Simulation summary

| compound | space group | case | method | remark | result |
|---|---|---|---|---|---|
| Si | - | substitutional zinc, charge 0, spin 1, about C3v symmetry, nucleus: Si with 4 Si at 2.35 to 2.36 Å, 6.01 Å from the atom with the most spin, mean of 3 alike | r2SCAN on HSE06 geometries | the ground state is unsure; sensitive to the k-mesh | site spin magnetisation (Voronoi-cell integration) 0.022 electrons |
| 4H-SiC | - | aluminum replacing silicon complexed with oxygen in an interstitial position, 4H polytype, charge 0, spin 1/2, on the quasi-cubic site of Si, about Cs symmetry, nucleus: Si with 1 O at 1.67 Å and 3 C at 1.83 to 1.85 Å, 2.63 Å from the atom with the most spin | DFT-HSE06 | - | site spin magnetisation (Voronoi-cell integration) 0.014 electrons; l = 0 projected spin population in the atom's PAW sphere 0.005 electrons; l = 1 component of the spin population in the atom's PAW sphere 0.008 electrons; atomic d spin population ρ$_{d}$ (PAW sphere) 0.004 electrons |
| β-Si$_{3}$N$_{4}$ | - | silicon vacancy, charge -3, spin 1/2, about Cs symmetry, nucleus: Si with 4 N at 1.65 to 1.78 Å, part of the defect, 1.65 Å from the atom with the most spin | DFT-HSE06 | - | site spin magnetisation (Voronoi-cell integration) 0.005 electrons; l = 0 projected spin population in the atom's PAW sphere -0.003 electrons; l = 1 component of the spin population in the atom's PAW sphere -0.005 electrons; atomic d spin population ρ$_{d}$ (PAW sphere) 0.009 electrons |
| monoclinic HfO$_{2}$ | - | sulfur replacing oxygen, charge -1, spin 1/2, on the O site with 3 Hf at a mean 2.08 Å, about C1 symmetry, nucleus: Hf with 7 O at 2.06 to 2.27 Å, 3.13 Å from the atom with the most spin | r2SCAN on HSE06 geometries | - | site spin magnetisation (Voronoi-cell integration) 0.168 electrons |
| quartz (SiO$_{2}$) | P3$_{2}$21, #154 | silver replacing silicon, charge -2, spin 1/2, about C2 symmetry, nucleus: O with 1 Si at 1.56 Å and 1 Ag at 1.99 Å, 1.99 Å from the atom with the most spin, mean of 2 alike | r2SCAN on HSE06 geometries | - | site spin magnetisation (Voronoi-cell integration) 0.115 electrons |
| hafnon (HfSiO$_{4}$) | - | oxygen vacancy complexed with an oxygen vacancy, charge -3, spin 1/2, about C1 symmetry, nucleus: Si with 4 O at 1.59 to 1.64 Å, 3.21 Å from the atom with the most spin | DD-PBE0 on HSE06 geometries | - | site spin magnetisation (Voronoi-cell integration) 0.006 electrons |
| sinoite (Si$_{2}$N$_{2}$O) | - | copper replacing silicon, charge -1, spin 1, about C1 symmetry, nucleus: Si with 1 O at 1.64 Å and 3 N at 1.69 to 1.74 Å, 3.08 Å from the atom with the most spin | r2SCAN on HSE06 geometries | - | site spin magnetisation (Voronoi-cell integration) 0.009 electrons |
| C | Fd$\bar{3}$m, #227 | carbon vacancy complexed with a carbon vacancy, charge +1, spin 1/2, about Cs symmetry, nucleus: C with 3 C at 1.49 to 1.51 Å, 3.1 Å from the atom with the most spin | r2SCAN on HSE06 geometries | may be spin-contaminated | site spin magnetisation (Voronoi-cell integration) -0.313 electrons |